Computed values

2H-AlN, substitutional As on the Al site (As_{Al}), charge -3, spin 1/2, about C1 symmetry, nucleus: N with 4 Al at 1.86 to 1.94 Å, 3.17 Å from the atom with the most spin; PBEsol on HSE06 geometries (remark: this charge is never the stable one); ¹⁴N isotropic hyperfine coupling constant 18.8 MHz; ¹⁴N anisotropic hyperfine constant b (A∥ = a + 2b) 1.74 MHz; ¹⁴N nuclear quadrupole coupling constant -0.18 MHz; net unpaired spin inside the atomic Voronoi polyhedron 0.047 electrons